Relaxed structures from a DFT study of these cases:
- Al on Si's site with added H near the interface of SiO2 on the polar faces of 4H-SiC
- Al on Si's site near the interface of SiO2 on the polar faces of 4H-SiC

They can include metastable forms and reference structures, such as a clean host or a free molecule. Learned potentials proposed many of the starting structures, and made any amorphous part.

A periodic cell (AlC91H9O63Si119), relaxed in r2SCAN:
283
Lattice="11.0972 0 0 -0.4268 11.089 0 -0.8096 0.6209 25.9901" pbc="T T T"
C 4.061 4.631 0.495
C 4.929 1.63 0.637
C 3.172 7.621 0.62
C 10.85 0.106 0.749
C 7.96 1.035 0.723
C 1.885 2.377 0.744
C 0.972 5.296 0.715
C 6.158 6.858 0.69
C 8.276 9.021 0.69
C 2.317 10.554 0.745
C 10.013 3.046 0.771
C 7.032 3.884 0.765
C 9.183 6.061 0.804
C 0.184 8.283 0.79
C 5.303 9.81 0.771
Si 3.624 2.894 1.221
Si 2.754 5.848 1.16
Si 6.595 2.169 1.334
Si 5.738 5.125 1.283
Si 7.854 7.316 1.341
Si 4.878 8.08 1.323
Si 1.896 8.813 1.332
Si 7.033 10.315 1.258
Si 4.032 11.037 1.35
Si 1.458 0.656 1.364
Si 0.604 3.574 1.369
Si 8.737 4.311 1.378
Si -0.225 6.579 1.421
Si 9.983 9.494 1.363
Si 9.632 1.359 1.481
C 3.619 2.892 3.148
C 2.751 5.837 3.115
C 1.467 0.663 3.244
C 6.595 2.144 3.221
C 0.618 3.603 3.248
C 5.729 5.105 3.184
C 7.876 7.313 3.224
C 4.879 8.066 3.207
C 1.905 8.8 3.221
C 10 9.515 3.243
C 7.034 10.305 3.18
C 4.034 11.029 3.23
C 9.601 1.382 3.316
C 8.736 4.349 3.25
C -0.221 6.565 3.275
Si 6.171 0.423 3.848
Si 3.183 1.173 3.842
Si 5.309 3.378 3.828
Si 2.34 4.118 3.807
Si 7.44 5.587 3.843
Si 4.449 6.336 3.814
Si 1.496 7.066 3.838
Si 6.591 8.564 3.828
Si 0.209 1.89 3.907
Si 8.298 2.626 3.879
Si 10.445 4.838 3.88
Si 9.584 7.799 3.875
Si 3.608 9.299 3.856
Si 0.618 10.022 3.865
Si 8.727 10.745 3.884
C 6.17 0.41 5.741
C 3.181 1.168 5.744
C 5.313 3.369 5.728
C 2.342 4.115 5.717
C 7.444 5.588 5.734
C 4.456 6.337 5.722
C 1.494 7.067 5.734
C 6.59 8.558 5.732
C 0.2 1.892 5.783
C 8.297 2.626 5.762
C 10.444 4.844 5.761
C 9.59 7.803 5.756
C 3.609 9.296 5.755
C 0.619 10.027 5.758
C 8.727 10.75 5.765
Si 5.731 5.097 6.344
Si 7.873 7.321 6.348
Si 1.48 0.664 6.394
Si 9.579 1.39 6.38
Si 6.586 2.129 6.371
Si 3.612 2.886 6.375
Si 0.639 3.622 6.372
Si 8.729 4.355 6.368
Si 2.76 5.832 6.363
Si -0.214 6.573 6.365
Si 4.886 8.059 6.377
Si 1.902 8.796 6.372
Si 10.011 9.527 6.39
Si 7.02 10.274 6.382
Si 4.034 11.024 6.375
C 8.733 4.354 8.248
C 5.73 5.09 8.221
C -0.208 6.579 8.244
C 7.88 7.329 8.218
C 1.479 0.667 8.285
C 9.579 1.389 8.254
C 6.583 2.117 8.257
C 3.613 2.882 8.276
C 0.643 3.621 8.252
C 2.753 5.823 8.253
C 4.888 8.056 8.3
C 1.893 8.803 8.255
C 10.009 9.534 8.277
C 7.026 10.28 8.268
C 4.027 11.027 8.267
Si 6.997 3.845 8.839
Si 9.171 6.11 8.833
Si 7.88 0.913 8.92
Si 4.881 1.653 8.939
Si 1.91 2.398 8.921
Si 10.04 3.102 8.852
Si 4.035 4.605 8.907
Si 1.051 5.336 8.909
Si 6.207 6.787 8.86
Si 3.134 7.547 8.883
Si 0.193 8.301 8.904
Si 8.296 9.041 8.902
Si 5.321 9.828 8.901
Si 2.331 10.52 8.91
Si -0.663 11.264 8.907
C 10.051 3.092 10.715
C 6.993 3.824 10.692
C 9.181 6.118 10.686
C 6.262 6.734 10.731
C 7.893 0.917 10.837
C 1.908 2.408 10.829
C 4.042 4.614 10.817
C 1.046 5.324 10.821
C 3.066 7.53 10.761
C 0.18 8.303 10.8
C 8.289 9.041 10.803
C 5.333 9.884 10.787
C 2.328 10.522 10.803
C -0.666 11.274 10.8
C 4.874 1.661 10.873
Al 4.889 8.024 10.979
Si 8.735 4.353 11.111
Si 1.474 0.675 11.412
Si 5.785 5.076 11.385
Si 2.754 5.839 11.443
Si -0.247 6.559 11.402
Si 7.891 7.292 11.404
Si 1.89 8.798 11.425
Si 10.005 9.544 11.401
Si 9.592 1.428 11.457
Si 6.61 2.151 11.454
Si 3.601 2.909 11.497
Si 0.601 3.616 11.458
Si 7.022 10.279 11.454
Si 4.022 11.004 11.482
H 5.029 8.515 12.726
C 8.74 4.346 12.837
C 1.478 0.683 13.272
C 5.818 5.092 13.278
C -0.277 6.537 13.309
C 7.9 7.282 13.328
C 1.89 8.803 13.318
C 10.017 9.565 13.271
C 9.59 1.46 13.439
C 6.622 2.178 13.391
C 0.569 3.631 13.417
C 2.79 5.869 13.356
C 7.025 10.277 13.367
C 4.018 10.987 13.422
C 3.584 2.931 13.465
C 4.933 8.108 13.743
Si 7.641 5.442 13.821
Si 8.359 2.883 13.893
Si 10.2 4.797 13.863
Si 1.429 7.075 13.91
Si 9.613 7.822 13.869
Si 0.615 10.053 13.894
Si 8.742 10.789 13.948
Si 6.169 0.435 13.986
Si 3.162 1.161 13.969
Si 0.231 1.881 14.005
Si 5.35 3.415 13.968
Si 2.251 4.204 14.046
Si 4.55 6.285 13.957
Si 6.722 8.548 14.106
Si 3.509 9.271 14.169
C 8.724 4.405 15.164
H 1.284 7.131 15.36
O 9.615 7.974 15.504
O 0.654 10.227 15.542
O 6.054 0.445 15.603
O 2.958 1.035 15.603
O 5.512 3.604 15.605
O 4.765 6.124 15.586
O 8.793 10.551 15.587
O 0.438 1.673 15.67
O 2.001 4.491 15.666
O 7.091 8.585 15.716
O 3.208 9.03 15.77
Si 1.534 0.55 16.237
Si 8.599 9.047 16.191
H 8.706 4.443 16.25
Si 5.176 4.878 16.547
H 10.398 1.771 17.092
Si 2.396 5.119 17.116
O 2.444 6.737 17.138
Si 6.217 0.776 17.162
Si 3.038 8.249 17.195
O 7.449 1.808 17.325
O 3.87 4.534 17.436
O 6.269 5.256 17.67
O 4.884 1.495 17.758
O 4.531 8.198 17.805
O 8.868 9 17.758
O 1.242 11.485 17.836
O 6.07 10.437 17.888
O 10.018 1.549 17.954
O 2.042 9.056 18.181
O 1.487 4.559 18.332
Si 8.61 2.171 18.392
O 8.728 3.793 18.53
Si 5.582 9.086 18.641
O 8.964 6.506 18.714
Si 8.421 8.017 18.961
O 6.807 8.101 19.012
Si 1.462 10.335 18.987
Si 4.552 2.226 19.171
O 2.985 2.592 19.312
Si 5.882 5.047 19.272
O 5.474 3.499 19.465
Si 8.708 5.099 19.493
Si 1.872 3.698 19.667
H 4.839 5.96 19.728
O 0.04 10.075 19.694
O 8.165 1.463 19.78
O 4.857 9.551 19.997
O 7.232 5.253 20.143
O 0.516 2.998 20.215
O 2.504 10.683 20.2
O 4.981 1.157 20.296
O 9.04 8.603 20.322
O 9.807 4.892 20.652
Si 4.062 10.765 20.686
O 2.423 4.665 20.877
Si 10.077 9.72 20.858
Si 8.656 1.191 21.291
Si -0.524 3.62 21.306
O 9.234 11.008 21.353
O 9.502 2.505 21.737
O 1.048 6.718 21.752
O -0.231 9.049 22.104
O 7.335 0.958 22.215
Si 1.647 5.266 22.175
O 4.52 10.669 22.236
O 0.407 4.237 22.505
Si 0.19 7.648 22.764
Si 5.62 11.53 23.075
O 9.961 6.802 23.198
O 2.534 5.53 23.503
O 5.218 1.574 23.84
O 8.833 4.458 24.088
O 1.138 7.913 24.056
O 4.09 3.7 24.211
O 9.768 2.029 24.307
O 5.084 5.984 24.304
O 3.936 8.175 24.261
O 6.676 8.245 24.267
O 2.389 10.111 24.324
O 8.71 10.37 24.324
O 6.165 10.655 24.306
O -0.001 11.231 24.322
O 2.616 1.579 24.357
Si 9.589 5.875 24.463
Si 3.678 5.179 24.6
Si 4.065 2.206 24.747
Si 5.323 7.509 24.812
Si 2.443 8.557 24.762
Si 7.317 9.666 24.828
Si 1.498 11.313 24.893
Si 9.633 11.621 24.876
Si 8.799 3.119 25.034
O 7.448 2.136 25.314
O -0.094 5.661 25.275
O 8.545 6.76 25.345
H 0.993 3.011 25.639
H 6.255 4.494 25.66
H -0.643 8.858 25.684
H 4.461 10.441 25.669

A periodic cell (AlC91H9O63Si119), relaxed in r2SCAN:
283
Lattice="11.0972 0 0 -0.4268 11.089 0 -0.8096 0.6209 25.9901" pbc="T T T"
C 4.06 4.636 0.498
C 4.93 1.634 0.639
C 3.169 7.626 0.62
C 7.958 1.041 0.727
C 1.884 2.383 0.749
C 0.97 5.302 0.719
C 6.156 6.863 0.693
C 8.274 9.027 0.693
C 2.316 10.56 0.747
C 10.848 0.111 0.753
C 10.011 3.052 0.775
C 7.031 3.89 0.769
C 9.181 6.067 0.807
C 0.182 8.289 0.793
C 5.301 9.816 0.774
Si 3.624 2.899 1.225
Si 2.753 5.854 1.162
Si 6.594 2.175 1.339
Si 5.737 5.13 1.287
Si 7.852 7.321 1.344
Si 4.876 8.085 1.325
Si 1.894 8.819 1.333
Si 7.031 10.321 1.261
Si 1.457 0.662 1.367
Si 0.604 3.579 1.372
Si 8.736 4.317 1.381
Si -0.227 6.586 1.426
Si 9.981 9.499 1.367
Si 4.031 11.042 1.352
Si 9.631 1.365 1.484
C 2.75 5.844 3.118
C 1.467 0.669 3.248
C 6.593 2.151 3.227
C 3.619 2.899 3.153
C 5.728 5.112 3.189
C 7.874 7.319 3.228
C 4.877 8.072 3.21
C 1.904 8.806 3.223
C 9.998 9.52 3.249
C 7.032 10.311 3.183
C 4.033 11.036 3.232
C 9.6 1.388 3.319
C 0.617 3.609 3.251
C 8.734 4.356 3.255
C -0.223 6.572 3.28
Si 3.182 1.18 3.846
Si 5.309 3.388 3.835
Si 2.339 4.126 3.811
Si 7.437 5.594 3.849
Si 4.448 6.342 3.818
Si 1.496 7.073 3.842
Si 6.59 8.571 3.831
Si 6.169 0.429 3.851
Si 0.209 1.896 3.91
Si 8.297 2.632 3.881
Si 10.444 4.844 3.883
Si 9.58 7.804 3.882
Si 3.606 9.307 3.858
Si 0.617 10.028 3.869
Si 8.725 10.751 3.888
C 6.169 0.417 5.744
C 3.182 1.176 5.748
C 5.313 3.383 5.74
C 2.342 4.126 5.723
C 7.442 5.596 5.743
C 4.455 6.345 5.727
C 1.494 7.075 5.738
C 6.589 8.565 5.735
C 0.2 1.899 5.785
C 8.297 2.631 5.762
C 10.443 4.85 5.762
C 9.583 7.807 5.767
C 3.607 9.305 5.755
C 0.619 10.032 5.763
C 8.724 10.756 5.768
Si 1.48 0.671 6.395
Si 9.579 1.396 6.38
Si 6.586 2.136 6.371
Si 3.611 2.895 6.379
Si 0.64 3.629 6.374
Si 8.73 4.36 6.367
Si 5.731 5.112 6.361
Si 2.761 5.843 6.374
Si -0.214 6.579 6.365
Si 7.863 7.327 6.364
Si 4.883 8.069 6.375
Si 1.903 8.802 6.38
Si 10.009 9.534 6.392
Si 7.016 10.28 6.388
Si 4.033 11.031 6.381
C 8.736 4.356 8.246
C -0.208 6.584 8.241
C 7.859 7.33 8.249
C 1.478 0.675 8.286
C 9.579 1.393 8.253
C 6.583 2.126 8.254
C 3.613 2.892 8.279
C 0.646 3.629 8.253
C 5.731 5.117 8.254
C 2.759 5.841 8.269
C 4.878 8.076 8.283
C 1.898 8.806 8.265
C 10.008 9.538 8.277
C 7.018 10.283 8.276
C 4.028 11.032 8.272
Si 7.001 3.851 8.835
Si 9.173 6.11 8.825
Si 7.879 0.917 8.917
Si 4.881 1.66 8.935
Si 1.911 2.404 8.922
Si 10.045 3.105 8.85
Si 4.032 4.614 8.916
Si 1.057 5.345 8.911
Si 6.152 6.844 8.884
Si 3.163 7.569 8.915
Si 0.194 8.306 8.899
Si 8.295 9.05 8.903
Si 5.309 9.814 8.921
Si 2.33 10.527 8.91
Si -0.663 11.268 8.907
C 10.065 3.087 10.713
C 7.016 3.801 10.684
C 9.213 6.096 10.672
C 7.902 0.916 10.829
C 1.912 2.41 10.83
C 4.049 4.618 10.824
C 1.063 5.326 10.822
C 6.3 6.704 10.786
C 3.081 7.547 10.782
C 0.168 8.302 10.792
C 8.292 9.039 10.8
C 5.33 9.907 10.787
C 2.327 10.528 10.802
C -0.664 11.274 10.8
C 4.877 1.683 10.867
Si 8.753 4.34 11.11
Si 1.475 0.677 11.415
Si 5.802 4.994 11.396
Si -0.228 6.553 11.403
Si 7.982 7.279 11.397
Si 1.862 8.802 11.417
Si 10.005 9.549 11.403
Si 7.02 10.284 11.447
Si 9.597 1.426 11.459
Si 6.62 2.138 11.455
Si 3.599 2.914 11.505
Si 0.609 3.617 11.462
Si 2.764 5.85 11.457
Al 4.683 8.277 11.537
Si 4.021 11.042 11.474
H 5.874 7.091 11.723
C 8.745 4.339 12.834
C 1.478 0.681 13.273
C 5.82 5.078 13.278
C -0.277 6.535 13.308
C 7.909 7.272 13.295
C 1.879 8.802 13.304
C 10.016 9.562 13.273
C 7.022 10.281 13.343
C 9.59 1.454 13.439
C 6.625 2.174 13.389
C 0.57 3.627 13.418
C 2.787 5.863 13.367
C 4.018 10.989 13.409
C 3.584 2.926 13.469
C 4.914 8.069 13.53
Si 7.644 5.436 13.812
Si 8.361 2.878 13.892
Si 10.202 4.794 13.862
Si 1.427 7.076 13.909
Si 9.606 7.819 13.865
Si 0.617 10.05 13.896
Si 8.731 10.781 13.943
Si 6.169 0.428 13.977
Si 3.163 1.153 13.972
Si 0.229 1.877 14.006
Si 5.351 3.407 13.975
Si 4.551 6.305 13.953
Si 6.66 8.534 13.999
Si 2.25 4.201 14.052
Si 3.548 9.228 14.09
C 8.725 4.406 15.16
H 1.269 7.145 15.357
O 9.566 7.956 15.496
O 0.662 10.221 15.544
O 6.052 0.435 15.594
O 2.958 1.033 15.604
O 5.516 3.596 15.61
O 4.782 6.122 15.579
O 7.022 8.565 15.626
O 8.75 10.53 15.578
O 0.434 1.667 15.669
O 1.995 4.481 15.67
O 3.265 8.985 15.704
Si 1.534 0.548 16.235
H 8.704 4.447 16.245
Si 8.516 9.019 16.152
Si 5.182 4.878 16.544
H 10.397 1.754 17.099
Si 2.399 5.12 17.113
O 2.447 6.737 17.118
Si 3.059 8.244 17.146
Si 6.217 0.754 17.155
O 7.444 1.791 17.319
O 3.873 4.536 17.431
O 6.273 5.254 17.671
O 8.781 8.971 17.721
O 4.882 1.463 17.76
O 4.535 8.184 17.791
O 1.234 11.496 17.836
O 6.077 10.413 17.877
O 10.011 1.53 17.958
O 2.066 9.079 18.117
O 1.493 4.568 18.336
Si 8.603 2.157 18.388
O 8.725 3.779 18.522
Si 5.575 9.069 18.639
O 8.95 6.488 18.706
Si 8.395 7.995 18.948
O 6.782 8.07 19.038
Si 1.469 10.325 18.962
Si 4.551 2.212 19.164
O 2.986 2.591 19.301
Si 5.882 5.032 19.27
O 5.481 3.48 19.447
Si 8.703 5.082 19.488
Si 1.876 3.696 19.664
H 4.834 5.937 19.733
O 0.047 10.038 19.662
O 8.152 1.456 19.778
O 4.847 9.547 19.987
O 7.23 5.232 20.145
O 0.52 2.992 20.209
O 2.498 10.667 20.188
O 4.967 1.153 20.304
O 9.039 8.593 20.291
O 9.804 4.877 20.646
Si 4.054 10.756 20.682
Si 10.08 9.703 20.829
O 2.427 4.653 20.882
Si 8.657 1.175 21.282
Si -0.523 3.607 21.301
O 9.24 10.995 21.325
O 9.508 2.487 21.731
O 1.049 6.707 21.752
O -0.234 9.037 22.082
O 7.339 0.939 22.212
Si 1.646 5.255 22.177
O 4.518 10.656 22.233
O 0.403 4.227 22.502
Si 0.191 7.645 22.756
Si 5.617 11.522 23.069
O 9.961 6.803 23.198
O 2.528 5.519 23.508
O 5.212 1.57 23.829
O 1.14 7.919 24.047
O 8.83 4.464 24.092
O 4.105 3.703 24.218
O 9.764 2.035 24.311
O 5.08 5.991 24.306
O 3.935 8.183 24.263
O 6.676 8.248 24.271
O 2.386 10.118 24.326
O 8.707 10.376 24.326
O 6.16 10.657 24.309
O -0.003 11.239 24.324
O 2.615 1.588 24.36
Si 9.588 5.881 24.465
Si 3.678 5.18 24.603
Si 4.069 2.208 24.745
Si 5.32 7.515 24.814
Si 2.441 8.563 24.761
Si 7.315 9.671 24.831
Si 1.497 11.321 24.895
Si 9.631 11.627 24.879
Si 8.796 3.125 25.037
O 7.442 2.144 25.318
O -0.095 5.667 25.278
O 8.546 6.767 25.348
H 0.994 3.016 25.643
H 6.253 4.499 25.665
H -0.647 8.862 25.688
H 4.459 10.446 25.672

A periodic cell (AlC91H9O63Si119), relaxed in r2SCAN:
283
Lattice="11.0972 0 0 -0.4268 11.089 0 -0.8096 0.6209 25.9901" pbc="T T T"
C 4.059 4.632 0.498
C 4.93 1.631 0.639
C 3.169 7.623 0.62
C 7.959 1.038 0.728
C 1.884 2.379 0.749
C 0.97 5.298 0.718
C 6.156 6.86 0.693
C 8.274 9.024 0.694
C 2.316 10.557 0.749
C 10.849 0.109 0.754
C 10.011 3.048 0.775
C 7.031 3.886 0.769
C 9.181 6.064 0.806
C 0.182 8.287 0.794
C 5.302 9.813 0.775
Si 3.624 2.895 1.225
Si 2.752 5.85 1.162
Si 6.594 2.171 1.339
Si 5.736 5.127 1.286
Si 7.852 7.319 1.344
Si 4.876 8.082 1.325
Si 1.894 8.816 1.335
Si 7.031 10.318 1.262
Si 1.458 0.659 1.369
Si 0.603 3.576 1.372
Si 8.736 4.314 1.38
Si -0.227 6.582 1.425
Si 9.981 9.497 1.368
Si 4.032 11.039 1.354
Si 9.631 1.361 1.485
C 2.749 5.84 3.117
C 6.593 2.147 3.227
C 3.618 2.894 3.154
C 5.727 5.108 3.187
C 7.874 7.317 3.227
C 4.877 8.069 3.21
C 1.904 8.803 3.224
C 7.032 10.308 3.185
C 4.034 11.032 3.235
C 1.468 0.666 3.251
C 9.6 1.384 3.322
C 0.617 3.606 3.251
C 8.735 4.353 3.253
C -0.223 6.569 3.278
C 9.998 9.519 3.25
Si 5.308 3.382 3.832
Si 2.339 4.121 3.81
Si 7.438 5.591 3.846
Si 4.448 6.338 3.816
Si 1.495 7.069 3.842
Si 6.59 8.568 3.832
Si 6.169 0.425 3.855
Si 3.184 1.174 3.85
Si 0.209 1.893 3.911
Si 8.297 2.63 3.882
Si 10.444 4.841 3.882
Si 9.582 7.802 3.879
Si 3.606 9.303 3.86
Si 0.617 10.024 3.871
Si 8.723 10.748 3.892
C 5.312 3.375 5.733
C 2.342 4.12 5.721
C 7.442 5.594 5.738
C 4.453 6.34 5.723
C 1.493 7.072 5.738
C 6.588 8.563 5.735
C 6.169 0.414 5.751
C 3.185 1.168 5.757
C 0.2 1.895 5.785
C 8.296 2.63 5.763
C 10.443 4.848 5.762
C 9.586 7.807 5.761
C 3.608 9.3 5.758
C 0.619 10.03 5.765
C 8.72 10.753 5.776
Si 1.48 0.667 6.398
Si 9.579 1.395 6.38
Si 6.585 2.136 6.371
Si 3.612 2.891 6.378
Si 0.639 3.627 6.373
Si 8.728 4.361 6.368
Si 5.729 5.105 6.351
Si 2.76 5.838 6.371
Si -0.216 6.578 6.366
Si 7.868 7.326 6.356
Si 4.883 8.062 6.374
Si 1.903 8.798 6.382
Si 10.009 9.531 6.394
Si 7.011 10.275 6.396
Si 4.039 11.021 6.392
C 8.733 4.36 8.246
C 5.727 5.102 8.229
C -0.21 6.585 8.243
C 7.869 7.334 8.228
C 1.479 0.673 8.288
C 9.578 1.394 8.253
C 6.583 2.127 8.256
C 3.612 2.887 8.278
C 0.643 3.628 8.252
C 2.754 5.834 8.263
C 4.883 8.05 8.282
C 1.901 8.803 8.268
C 10.009 9.54 8.278
C 7.007 10.278 8.299
C 4.041 11.015 8.302
Si 6.996 3.858 8.837
Si 9.167 6.118 8.83
Si 7.879 0.926 8.913
Si 4.883 1.662 8.937
Si 1.909 2.405 8.923
Si 10.04 3.111 8.85
Si 4.034 4.613 8.912
Si 1.051 5.345 8.908
Si 6.181 6.81 8.885
Si 3.162 7.556 8.912
Si 0.195 8.306 8.903
Si 8.298 9.045 8.904
Si 5.305 9.762 8.923
Si 2.327 10.524 8.916
Si -0.664 11.27 8.908
C 10.057 3.107 10.712
C 6.998 3.837 10.688
C 9.179 6.128 10.679
C 6.246 6.754 10.743
C 7.908 0.962 10.823
C 1.908 2.419 10.831
C 4.038 4.631 10.822
C 1.038 5.333 10.819
C 3.078 7.543 10.777
C 0.178 8.312 10.794
C 8.291 9.056 10.8
C 5.344 9.943 10.847
C 2.325 10.536 10.805
C -0.668 11.285 10.801
C 4.876 1.704 10.865
Si 8.739 4.365 11.108
Si 1.469 0.687 11.417
Si 5.792 5.077 11.389
Si -0.253 6.569 11.402
Si 7.888 7.296 11.394
Si 1.885 8.803 11.422
Si 10.011 9.552 11.404
Si 7.094 10.35 11.448
Si 9.605 1.451 11.46
Si 6.615 2.177 11.458
Si 3.595 2.935 11.504
Si 0.6 3.627 11.462
Si 2.734 5.844 11.451
Al 4.834 7.811 11.492
Si 3.985 11.094 11.485
H 5.267 9.411 11.815
C 8.74 4.349 12.834
C 1.477 0.688 13.275
C 5.815 5.089 13.283
C -0.283 6.543 13.307
C 7.902 7.28 13.298
C 1.878 8.805 13.302
C 10.016 9.57 13.274
C 7.027 10.293 13.337
C 9.589 1.465 13.44
C 6.623 2.187 13.389
C 0.566 3.635 13.418
C 2.782 5.868 13.367
C 4.018 10.998 13.405
C 3.582 2.934 13.469
C 4.92 8.06 13.513
Si 7.637 5.448 13.811
Si 8.359 2.891 13.893
Si 10.197 4.804 13.862
Si 1.421 7.082 13.908
Si 9.598 7.825 13.86
Si 0.619 10.054 13.896
Si 8.737 10.791 13.947
Si 6.171 0.443 13.974
Si 3.161 1.162 13.975
Si 0.229 1.886 14.008
Si 5.348 3.419 13.973
Si 4.553 6.304 13.968
Si 6.661 8.529 13.996
Si 2.246 4.207 14.053
Si 3.553 9.218 14.064
C 8.721 4.416 15.16
H 1.262 7.152 15.356
O 9.557 7.964 15.492
O 0.665 10.225 15.543
O 6.053 0.443 15.591
O 2.958 1.039 15.607
O 5.512 3.6 15.609
O 4.774 6.125 15.593
O 7.014 8.586 15.624
O 8.752 10.541 15.58
O 0.433 1.671 15.67
O 1.994 4.483 15.672
O 3.278 8.979 15.685
Si 1.533 0.552 16.236
H 8.702 4.455 16.247
Si 8.512 9.028 16.151
Si 5.179 4.876 16.551
H 10.399 1.76 17.101
Si 2.398 5.124 17.115
O 2.448 6.74 17.115
Si 3.062 8.248 17.132
Si 6.216 0.763 17.153
O 7.448 1.794 17.317
O 3.869 4.535 17.437
O 6.27 5.249 17.677
O 8.78 8.977 17.72
O 4.885 1.481 17.755
O 4.535 8.189 17.785
O 1.232 11.501 17.836
O 6.069 10.422 17.877
O 10.014 1.536 17.961
O 2.069 9.086 18.1
O 1.49 4.572 18.338
Si 8.604 2.161 18.388
O 8.723 3.782 18.525
Si 5.573 9.073 18.635
O 8.949 6.492 18.704
Si 8.393 8 18.945
O 6.781 8.075 19.031
Si 1.469 10.324 18.956
Si 4.549 2.217 19.165
O 2.982 2.59 19.302
Si 5.879 5.036 19.277
O 5.473 3.487 19.464
Si 8.702 5.086 19.489
Si 1.873 3.697 19.664
H 4.834 5.946 19.736
O 0.049 10.035 19.659
O 8.152 1.457 19.777
O 4.847 9.543 19.987
O 7.23 5.237 20.149
O 0.517 2.994 20.209
O 2.498 10.662 20.184
O 4.967 1.15 20.296
O 9.036 8.597 20.289
O 9.803 4.881 20.647
Si 4.053 10.754 20.679
Si 10.08 9.704 20.827
O 2.426 4.653 20.884
Si 8.657 1.176 21.281
Si -0.525 3.61 21.301
O 9.244 10.998 21.323
O 9.504 2.49 21.731
O 1.049 6.707 21.753
O -0.235 9.037 22.08
O 7.339 0.938 22.211
Si 1.645 5.255 22.178
O 4.516 10.658 22.23
O 0.402 4.228 22.503
Si 0.19 7.645 22.756
Si 5.616 11.521 23.068
O 9.961 6.801 23.198
O 2.528 5.519 23.509
O 5.213 1.568 23.831
O 1.138 7.92 24.048
O 8.831 4.461 24.093
O 4.103 3.7 24.217
O 9.766 2.032 24.311
O 5.08 5.988 24.306
O 3.934 8.179 24.263
O 6.676 8.245 24.272
O 2.388 10.116 24.328
O 8.707 10.374 24.327
O 6.159 10.653 24.306
O -0.002 11.234 24.326
O 2.615 1.584 24.361
Si 9.588 5.878 24.465
Si 3.677 5.177 24.603
Si 4.069 2.205 24.746
Si 5.32 7.512 24.814
Si 2.44 8.56 24.761
Si 7.315 9.669 24.831
Si 1.497 11.318 24.897
Si 9.631 11.625 24.88
Si 8.797 3.121 25.038
O 7.444 2.139 25.318
O -0.095 5.663 25.277
O 8.547 6.765 25.347
H 0.993 3.011 25.644
H 6.253 4.495 25.664
H -0.647 8.862 25.689
H 4.459 10.445 25.673
